{"formula": "electron-impact ion-pair formation from gas-phase SiH2F2 giving SiHF2⁺ and H⁻", "xc": "PBE0-D3(BJ)//ωB97X-D3(BJ)", "remark": "not checked against measurements", "thermochemical threshold at 0 K [eV]": 11.79}
{"formula": "the gas-phase dissociative ionization e⁻ + SiMe2(tBu) → SiMe(tBu)⁺ + CH3 + 2 e⁻", "xc": "r2SCAN-D4//ωB97X-D3(BJ)", "remark": "not checked against measurements", "thermochemical threshold at 0 K [eV]": 9.92}
{"formula": "gas-phase dissociative electron attachment e⁻ + EtCOOH → CH2C(O)OH + CH3⁻", "case": "parent molecule: propionic acid", "xc": "ωB97M-V//ωB97X-D3(BJ)", "remark": "not checked against measurements", "thermochemical threshold at 0 K [eV]": 3.64}
{"formula": "gas-phase dissociative electron attachment e⁻ + LaCl2(NHMe) → LaCl2 + NHMe⁻", "xc": "PBE0-D3(BJ)//ωB97X-D3(BJ)", "remark": "not checked against measurements", "thermochemical threshold at 0 K [eV]": 3.52}
{"formula": "the gas-phase dissociative electron attachment e⁻ + WHF → WH + F⁻", "xc": "PBE0-D3(BJ)//ωB97X-D3(BJ)", "remark": "not checked against measurements", "thermochemical threshold at 0 K [eV]": 2.27}
{"formula": "electron-impact polar dissociation of Zn(SH) gas to SH⁻ + Zn⁺", "xc": "CCSD(T)//ωB97X-D3(BJ)", "remark": "not checked against measurements", "thermochemical threshold at 0 K [eV]": 8.34}
{"formula": "gas-phase ion-pair formation e⁻ + GaMe3(PMe3) → GaMe2(PMe3)⁺ + CH3⁻ + e⁻", "xc": "ωB97M-V//ωB97X-D3(BJ)", "remark": "not checked against measurements", "thermochemical threshold at 0 K [eV]": 7.83}
{"formula": "gas-phase dissociative ionization e⁻ + nPrCOOH → nPr⁺ (rearranged) + HOCO + 2 e⁻", "case": "parent molecule: butyric acid", "xc": "CCSD(T)//ωB97X-D3(BJ)", "thermochemical threshold at 0 K [eV]": 11.31}